{"formula": "GaSe/In₂Te₃ heterobilayer with polar α-In₂Se₃-type In₂Te₃", "case": "2×2 on √3×√3 cells, rotated by 30°, the polar layer strained to fit, as the polar layer's dipole switches from away from GaSe to toward it", "xc": "rev-vdW-DF2", "remark": "not checked against measurements", "change in the electrostatic potential jump across the slab (upper minus lower vacuum) [V]": 1.562, "change in the average electrostatic potential at the GaSe atoms relative to that at the polar-layer atoms [V]": 0.742}
{"formula": "amorphous In-Ga-Zn oxide (In:Ga:Zn = 1:4:1)", "case": "Ga atom (bonded to 6 O at 1.88 to 2.04 Å), defect-free, quenched sample 3", "xc": "HSE06 on r²SCAN geometries", "remark": "such values missed their lab check; a learned potential made the glass; the sign means little, as η is near 1", "nuclear quadrupole coupling constant C_Q of ⁷¹Ga [MHz]": 11.2}
{"formula": "alpha-Al₂O₃", "sg": "R-3c, rhombohedral", "case": "Hf dopant on an Al site paired with a Ca dopant on an Al site (Hf(Al)–Ca(Al)), charge +2, spin 1, about C1 symmetry, nucleus: Al with 6 O at 1.79 to 2.16 Å, 5.86 Å from the atom with the most spin", "xc": "HSE06", "aluminum-27 nuclear quadrupole coupling eQV_zz/h [MHz]": -7.03, "η_EFG": 0.87, "N↑ − N↓ in the atom's Voronoi cell [electrons]": -0.007, "net s-electron spin within the atom's projector augmented-wave sphere [electrons]": -0.003, "PAW-sphere p spin population of the atom [electrons]": -0.004, "d-orbital spin population in the atom's PAW sphere [electrons]": -0.001}
{"formula": "SiO2 on the polar faces of GaN", "case": "Ga atom (bonded to 3 N at 1.92 to 1.94 Å and 1 O at 2.01 Å; bonded to the added O; 0.8 Å into the GaN from the interface at the Ga face (0001) of GaN) at a Ga dangling bond (backed by three N) with added OH (charge 0; 0.4 Å into the amorphous SiO2 from the interface at the Ga face (0001) of GaN) in a stack", "xc": "PBEsol ΔSCF on HSE06 geometries", "remark": "atoms' shifts narrowly missed their lab check; one small model of the interface", "Ga 2p CLS vs. the same atom with the defect absent [eV]": 0.98, "initial-state term of ΔE_B(Ga 2p) relative to the same atom in the defect-free model [eV]": 0.78, "final-state term of ΔE_B(Ga 2p) relative to the same atom in the defect-free model [eV]": 0.20}
{"formula": "amorphous In-Ga-Zn-O (In:Ga:Zn = 10:1:1)", "case": "O atom (bonded to 2 In and 1 Ga; 2.71 Å from the defect) at an O vacancy with one H 2.5 Å away (charge -1; as H on metal; the missing O was bonded to 3 In and 1 Ga; the metals nearest to the vacant site are Ga at 1.6 Å, In at 2.1 Å, In at 2.2 Å, In at 2.4 Å and In at 3.6 Å)", "xc": "r²SCAN", "remark": "not checked against measurements; a learned potential made the glass; the structure isn't a minimum in HSE06; metals trap two of the electrons, and in HSE06 such forms are almost never as stable as charge +1; without the cell's charged background, about 0.2 eV higher per unit of positive charge; with the core hole its sign may differ", "initial-state O 1s core-level shift (CLS) from the mean O binding energy in the defect-free film [eV]": 0.09, "initial-state contribution to the O 1s binding energy shift, referenced to the same atom with no defect present [eV]": -0.06}
{"formula": "one-layer-thick 2D WSe₂", "case": "one impact of a neutral 35 eV Ar atom, incident along the normal, aimed at a point 0.1 Å from the middle of the widest gap between the top atoms, on a line that passes 1.81 Å from Se at the top and 1.94 Å from Se at the top, slab at 0 K", "xc": "PBEsol molecular dynamics", "remark": "not checked against measurements; one trajectory, not a mean", "residual broken-bond count in the slab": 0.00}
{"formula": "amorphous SiO2 with 1.4 free OH per nm²", "case": "etch step (*O)2SiF2 + HF(g) + H2O(g) → (*O)SiF3 + *OH + H2O(g) (HF breaking the Si-O back bond, with H2O as the proton's relay; once the site has reacted with 1 HF), at the Si that starts bonded to F at 1.58, F at 1.58, O at 1.59 and O at 1.61 Å, whose 1.61 Å bond breaks, 1.45 nm² cell", "xc": "HSE06-D3(BJ)//r²SCAN+rVV10 with a ωB97M-V cluster correction", "remark": "r2SCAN+rVV10 missed its lab check on barriers; one patch of a glass that a learned potential made; one site of one small amorphous model; the surface is metastable, as it has a lower form", "ΔE‡ relative to the adsorbed reactants [eV]": 1.12, "E(TS) − E(separated reactants) [eV]": -0.08, "reverse barrier height measured from the adsorbed product state [eV]": 1.33}
{"formula": "fluorinated monoclinic HfO2(-111), with 18.3 F per nm²", "case": "one impact of a neutral 50 eV Kr atom, incident along the normal, on a line that passes 1.14 Å from F 1.0 Å above the top and 1.30 Å from Hf 0.5 Å below the top, slab at 0 K", "xc": "r²SCAN+rVV10 on r²SCAN geometries", "remark": "not checked against measurements; a longer run might end differently; one trajectory, not a mean; too near zero to tell its sign", "E_final − E_initial (relaxed slab + outgoing species at rest vs. untouched slab + free projectile) [eV]": 0.41}
{"formula": "gaseous HfMe2", "case": "name: dimethylhafnium", "xc": "G0W0@ωB97X-D3(BJ)//ωB97X-D3(BJ)", "remark": "not checked against measurements; the spin-orbit correction may lower a closed shell slightly too much", "ionisation energy of occupied level 1, counted from the highest, degenerate levels grouped [eV]": 6.5, "ionisation energy of occupied level 2, counted from the highest, degenerate levels grouped [eV]": 9.6, "ionisation energy of occupied level 3, counted from the highest, degenerate levels grouped [eV]": 10.6, "ionisation energy of occupied level 4, counted from the highest, degenerate levels grouped [eV]": 13.9, "ionisation energy of occupied level 5, counted from the highest, degenerate levels grouped [eV]": 21.6}
{"formula": "decomposition of SiCl₄* into SiCl₃* and Cl* over Si-terminated C54 TiSi₂(111) with CH₃CH(CH₃)O preadsorbed at 3.7 × 10¹⁴ cm⁻²", "case": "1.36 nm² cell", "xc": "harmonic transition-state theory on rev-vdW-DF2", "remark": "this method missed its lab check on clean surfaces' barriers; the surface itself rearranges; the barrier may be too low, as DFT didn't follow the whole path; may be too fast, as any rise to the separated fragments isn't counted", "log10 k_fwd (s⁻¹) at 200 °C": 4.4, "log10 k_fwd (s⁻¹) at 300 °C": 6.0, "log10 k_fwd (s⁻¹) at 400 °C": 7.1, "log10 of the reactive sticking coefficient at 300 °C, neglecting site blocking by the layer": -5.7}
{"formula": "interfacial Cr at coincident Mo(110)/3C-SiC(111) (Si-terminated)", "case": "substituting on the most open Mo site, one solute atom per 0.84 nm², matched at 6:5 surface cells, rotated by 19.5°, SiC strained by 2.3% and 0.2%", "xc": "r²SCAN", "remark": "not checked against measurements; an idealized interface, with no sites tried inside the SiC", "segregation energy relative to a substitutional site in bulk Mo (negative = favorable segregation) [eV]": -0.26}
{"formula": "amorphous Al2O3 on amorphous In3GaZn2O8", "case": "Al atom (bonded to 4 O at 1.73 to 1.83 Å; 2.4 Å from the defect's centre; 0.8 Å into the amorphous Al2O3 from the interface) at an O vacancy with added H (charge +3; 1.2 Å into the amorphous In3GaZn2O8 from the interface) in a stack", "xc": "r²SCAN ΔSCF on HSE06 geometries", "remark": "atoms' shifts narrowly missed their lab check; one small model of the interface; includes a wider rearrangement of the stack; atoms move off their sites; the passivant doesn't stay bonded at the defect; the frozen core made Al's shifts 12% off in test molecules", "Al 2p CLS vs. the same atom with the defect absent [eV]": 1.97}
{"formula": "substitutional P on Al sites at the Al₃Sc(111)/TiN(111) interface (Ti-terminated TiN)", "case": "one solute atom per 0.87 nm², matched at 1:4 surface cells, rotated by 0°, TiN strained by -3.4% and -3.4%", "xc": "PBEsol", "remark": "the same calculation in r2SCAN missed its lab check; an idealized interface, with no sites tried inside the TiN; the conductor would break within itself first", "ΔW_sep per solute atom (Rice-Wang), solute on the TiN fracture surface, negative for embrittlement [eV]": -0.34}
{"formula": "a single Zr adatom at a close-packed step of Pt(100)", "xc": "transition-state theory on PBEsol with r²SCAN+rVV10's prefactor", "remark": "the same calculation in r2SCAN+rVV10 missed its lab check on barriers; the adatom is metastable, as it's lower once it enters or rearranges the surface", "per-path rate constant for adatom hopping on the terrace at 25 °C [s⁻¹]": 4.3e-12, "per-path rate constant for adatom hopping on the terrace at 100 °C [s⁻¹]": 2.7e-07, "per-path rate constant for adatom hopping on the terrace at 250 °C [s⁻¹]": 0.077, "per-path rate constant for adatom hopping on the terrace at 400 °C [s⁻¹]": 83}
{"formula": "dissociation of adsorbed SiH₂I into adsorbed SiHI and H on the Co/Si-terminated CoSi₂(110) surface", "xc": "rev-vdW-DF2", "remark": "this method missed its lab check", "reaction barrier measured from the adsorbed reactant [eV]": 0.14}
{"formula": "one Mn adatom on strained Rh(111) (ε_xx = ε_yy = +1.5%)", "xc": "transition-state theory on r²SCAN+rVV10 with PBEsol's prefactor", "remark": "not checked against measurements; the slab's magnetism may be an artefact; only a scale, as the barrier is under 3 kT", "k_hop per path along the easiest direction (T = 250 °C) [s⁻¹]": 1.5e+11, "k_hop per path along the easiest direction (T = 400 °C) [s⁻¹]": 2.8e+11}
{"formula": "reaction chd* → cyclo[CH2CHCHCHCHCH]* + H* on Ru(0001) precovered with 1.9 (MeCp) per nm²", "case": "1.59 nm² cell, chd: 1,3-cyclohexadiene", "xc": "RPBE//rev-vdW-DF2", "remark": "any barrier to entering the layer is left out", "energy of the activated complex relative to the reactant in the gas phase [eV]": 0.21}
{"formula": "gas-phase abstraction from MoCl₄ by GeH₃ to form MoCl₃ and GeH₃Cl", "xc": "ωB97X-D3(BJ)", "Mo–Cl interatomic distance for the bond that reacts in the first reactant [angstrom]": 2.22, "Mayer bond order (MBO) of the reactive Mo–Cl bond in the first reactant": 1.12, "atomic charge of Mo in the first reactant from Hirshfeld population analysis [e]": 0.61}
{"formula": "amorphous oxide of Ga and Zn in the atomic ratio 1:2", "case": "O atom (of a hydroxyl; neighbours Zn at 2.00 Å (which has 4 O), Zn at 2.05 Å (4 O), Zn at 2.34 Å (5 O); H at 0.981 Å; 0.98 Å from the defect) at interstitial H (charge +1; as a hydroxyl; nearest metals Zn at 2.3 Å, Zn at 2.4 Å, Ga at 2.6 Å, Zn at 2.7 Å and Zn at 3.1 Å)", "xc": "r²SCAN with a full core hole", "remark": "such values missed their lab check; a learned potential made the glass; includes a lasting rearrangement of the glass", "oxygen K-edge absorption threshold shift ΔE relative to the same atom in the absence of the defect [eV]": 1.41, "O K-edge NEXAFS centroid shift referenced to the same atom without the defect [eV]": 0.72}
{"formula": "cristobalite-like GeSe₂", "sg": "I-42d, tetragonal", "case": "I dopant on a Se site (I(Se))", "xc": "DD-RSH-CAM", "d_NN(I–Ge) at q = +1 [angstrom]": 2.66, "displacement of I from the lattice site in charge state +1 [angstrom]": 0.05, "d_NN(I–Ge) at q = -1 [angstrom]": 2.50, "displacement of I from the lattice site in charge state -1 [angstrom]": 0.17, "d_NN(I–Ge) at q = -3 [angstrom]": 2.99, "displacement of I from the lattice site in charge state -3 [angstrom]": 1.24}
{"formula": "B1-phase GaN with Li occupying 4.17% and Nb occupying 4.17% of cation sites", "case": "stress-free, one quasi-random Ga44Li2Nb2N48 cell", "xc": "r²SCAN+rVV10", "effective coordination number of Ga": 5.9, "d_mean(Ga), bond length [angstrom]": 2.102, "effective coordination number of Nb": 5.5, "d_mean(Nb), bond length [angstrom]": 2.081, "effective coordination number of Li": 5.9, "d_mean(Li), bond length [angstrom]": 2.214}
{"formula": "β-Si₃N₄ (0001) slab with 6.0 surface NH₂ and 6.0 surface NH per square nanometer", "case": "etch step (*N)2(*NH)SiF + HF(g) → (*N)2SiF2···*NH2 (HF adding across the Si-N back bond (to *NH)), 1.50 nm² cell", "xc": "ωB97M-V//r²SCAN+rVV10 with a CCSD(T) cluster correction", "remark": "r2SCAN+rVV10 missed its lab check on barriers", "intrinsic barrier from the adsorbed state [eV]": 1.46, "energy of the transition state relative to the isolated reactants [eV]": 0.82, "reverse activation barrier, E_a,rev [eV]": 0.50}
{"formula": "cubic GaP", "case": "Nb dopant on a Ga site (Nb(Ga))", "xc": "DD-RSH-CAM", "d_NN(Nb–P) at q = +2 [angstrom]": 2.39, "displacement of Nb from the lattice site in charge state +2 [angstrom]": 0.13, "d_NN(Nb–P) at q = +1 [angstrom]": 2.41, "displacement of Nb from the lattice site in charge state +1 [angstrom]": 0.12, "d_NN(Nb–P) at q = 0 [angstrom]": 2.42, "displacement of Nb from the lattice site in charge state 0 [angstrom]": 0.07}
{"formula": "Si dangling bond (backed by three O) near the interface of SiO2 on Si(001) under 1.5% biaxial compression", "case": "3.6 Å into the amorphous SiO2 from interface 2, total charge 0, reaction: Si• + H2 → Si-H + H", "xc": "HISS + transition-state theory with a kT/h prefactor", "remark": "one path at one site in one model; an end point may not be fully relaxed; the same calculation in HSE06 missed its lab check", "log10(k_f/s⁻¹) with zero-point energy correction at 125 °C": 8.3, "log10(k_f/s⁻¹) with zero-point energy correction at 400 °C": 10.4, "log10 k_r (s⁻¹, ZPE-corrected, T = 125 °C)": 10.4, "log10 k_r (s⁻¹, ZPE-corrected, T = 400 °C)": 11.6}